Calculated properties

Within WC, CsRbPb$_{2}$F$_{6}$ (space group Pm, monoclinic) (remark: doubtful) is found to have an effective mass of electrons of 1.03 m_e. Ga$_{2}$AlAsTe$_{3}$ (space group Cm, monoclinic) was studied in r2SCAN meta-GGA, where its effective mass of electrons equals 0.14 m_e. ScAl4P5 (space group I-4) was studied in r²SCAN+SOC (remark: doubtful), where its effective mass of electrons equals 0.61 m_e. Within r2SCAN meta-GGA, Zn$_{2}$SnGeAs$_{4}$ (space group I$\bar{4}$, tetragonal) is found to have an effective mass of electrons of 0.03 m_e. Within mBJ, perovskite KMgF$_{3}$ is found to have an effective mass of electrons of 0.60 m_e. Within DFT (PBEsol), Mg$_{2}$CdC$_{3}$N$_{6}$ (space group C2/m, monoclinic) is found to have an effective mass of electrons of 1.05 m_e. Ca6SeTeS4 (space group C2, #5) was studied in r²SCAN+D3(BJ)-ATM (remark: doubtful), where its effective mass of electrons equals 0.41 m_e. CdZn$_{6}$S$_{7}$ (space group R3m, rhombohedral) was studied in DFT (PBEsol), where its effective mass of electrons equals 0.17 m_e.